Computed values

Formula, Space group, System, Method, Result, expt.
VNa3SSe3, R3m, -, r²SCAN, elastic stiffness coefficient c33 11.87 GPa; elastic stiffness coefficient c44 6.40 GPa; Poisson's ratio (Hill) 0.335; polycrystalline longitudinal sound velocity 2.595 km/s; polycrystalline transverse sound velocity 1.292 km/s; Debye temperature from elastic constants 123.5 K, -
Ba2ZrPbO6, P4/mmm, -, SCAN, elastic stiffness coefficient c33 275.3 GPa; elastic stiffness coefficient c44 77.72 GPa; Poisson's ratio (Hill) 0.253; polycrystalline longitudinal sound velocity 5.987 km/s; polycrystalline transverse sound velocity 3.443 km/s; Debye temperature from elastic constants 459.2 K, -
K2Ca2SbBi, P4mm, -, HSE, elastic stiffness coefficient c33 31.48 GPa; elastic stiffness coefficient c44 6.98 GPa; Poisson's ratio (Hill) 0.271; polycrystalline longitudinal sound velocity 3.064 km/s; polycrystalline transverse sound velocity 1.718 km/s; Debye temperature from elastic constants 166.1 K, -
Sn8Ni7Cu, P-3m1, -, GGA-PBEsol, elastic stiffness coefficient c33 204.4 GPa; elastic stiffness coefficient c44 84.47 GPa; Poisson's ratio (Hill) 0.311; polycrystalline longitudinal sound velocity 4.733 km/s; polycrystalline transverse sound velocity 2.479 km/s; Debye temperature from elastic constants 321.5 K, -
Zr2AlC MAX phase, P63/mmc, -, r²SCAN, elastic stiffness coefficient c33 240.8 GPa; elastic stiffness coefficient c44 96.56 GPa; Poisson's ratio (Hill) 0.197; polycrystalline longitudinal sound velocity 7.059 km/s; polycrystalline transverse sound velocity 4.334 km/s; Debye temperature from elastic constants 549.7 K, -
AlCoMg2, P6_3/mmc, on the lattice of Mg2PtAl, HSE, elastic stiffness coefficient c33 60.29 GPa; elastic stiffness coefficient c44 34.43 GPa; Poisson's ratio (Hill) 0.306; polycrystalline longitudinal sound velocity 5.292 km/s; polycrystalline transverse sound velocity 2.799 km/s; Debye temperature from elastic constants 357.4 K, -
Ru2Te, P63/mmc, -, r²SCAN, elastic stiffness coefficient c33 231.7 GPa; elastic stiffness coefficient c44 61.08 GPa; Poisson's ratio (Hill) 0.373; polycrystalline longitudinal sound velocity 4.933 km/s; polycrystalline transverse sound velocity 2.218 km/s; Debye temperature from elastic constants 285.8 K, -
rhombohedral MoLu6O12, R-3, -, GGA-PBEsol, elastic stiffness coefficient c33 282.4 GPa; elastic stiffness coefficient c44 78.28 GPa; Poisson's ratio (Hill) 0.312; polycrystalline longitudinal sound velocity 5.203 km/s; polycrystalline transverse sound velocity 2.719 km/s; Debye temperature from elastic constants 389.5 K, -
Zn2Ru2LaC, P4/mmm, -, vdW-DF-cx, elastic stiffness coefficient c33 251.0 GPa; elastic stiffness coefficient c44 73.11 GPa; Poisson's ratio (Hill) 0.261; polycrystalline longitudinal sound velocity 5.808 km/s; polycrystalline transverse sound velocity 3.304 km/s; Debye temperature from elastic constants 438.5 K, -
PbNi6Ti, P4/mmm, -, r²SCAN, elastic stiffness coefficient c33 253.1 GPa; elastic stiffness coefficient c44 99.69 GPa; Poisson's ratio (Hill) 0.305; polycrystalline longitudinal sound velocity 5.370 km/s; polycrystalline transverse sound velocity 2.845 km/s; Debye temperature from elastic constants 409.5 K, -
TiNbN, P4/nmm, -, HSE, elastic stiffness coefficient c33 300.1 GPa; elastic stiffness coefficient c44 74.58 GPa; Poisson's ratio (Hill) 0.300; polycrystalline longitudinal sound velocity 7.393 km/s; polycrystalline transverse sound velocity 3.954 km/s; Debye temperature from elastic constants 562.1 K, -
InAgSe2, P4_2/m, -, HSE, elastic stiffness coefficient c33 36.19 GPa; elastic stiffness coefficient c44 1.09 GPa; Poisson's ratio (Hill) 0.242, -
Ga2RuZr6, P-62m, -, HSEsol, elastic stiffness coefficient c33 194.7 GPa; elastic stiffness coefficient c44 63.04 GPa; Poisson's ratio (Hill) 0.293; polycrystalline longitudinal sound velocity 5.229 km/s; polycrystalline transverse sound velocity 2.827 km/s; Debye temperature from elastic constants 347.8 K, -
LiNbO3, R3m, -, HSE, elastic stiffness coefficient c33 200.0 GPa; elastic stiffness coefficient c44 5.31 GPa; Poisson's ratio (Hill) 0.411, LiNbO3 (R3c): Poisson's ratio 0.25
TaLaPb2O6, R-3, -, r²SCAN, elastic stiffness coefficient c33 146.5 GPa; elastic stiffness coefficient c44 50.25 GPa; Poisson's ratio (Hill) 0.327; polycrystalline longitudinal sound velocity 4.218 km/s; polycrystalline transverse sound velocity 2.137 km/s; Debye temperature from elastic constants 285.6 K, -
Fe2YC2, I4/mmm, -, GGA-PBEsol, elastic stiffness coefficient c33 243.8 GPa; elastic stiffness coefficient c44 76.42 GPa; Poisson's ratio (Hill) 0.257; polycrystalline longitudinal sound velocity 6.801 km/s; polycrystalline transverse sound velocity 3.891 km/s; Debye temperature from elastic constants 579.4 K, -